Calculated properties

* Ac3InO6 (R-3): r2SCAN calculated smallest direct band-gap energy E_g,dir 3.34 eV
* Cd4ZnTe5 (I-4), temperature: 300, bands: hse06, carriers: electrons, doping: 19: derived from HSE06 and from r2SCAN's bands fitted to HSE06's (with spin-orbit coupling) bandgap calculated with spin–orbit coupling (SOC) 1.39 eV; vs experiment: Cd0.8Zn0.2Te (alloy, F-43m): optical gap = 1.57 eV (300 K, transmission cut-on energy, optical transmission)
* hexagonal ScAlB₄ (#191): r2SCAN intermediate-to-maximum principal plasma frequency ratio 0.72
* Zr5MoSb2 (I4/mcm): PBEsol net spin moment 0.00 μB/atom
* orthorhombic Re₄Tc (#63): r2SCAN cell volume per atom 14.6 Å3/atom
* marcasite-type OsP2 (Pnnm): HSE06 calculated smallest direct band-gap energy E_g,dir 1.81 eV
* orthorhombic LiInGa (#51): PBEsol E_f -0.20 eV/atom
* Na2CrH2F8 (C2/m): r2SCAN+U density 2.97 g/cc, formation energy ΔE_cp relative to the most competing phases -16 meV/atom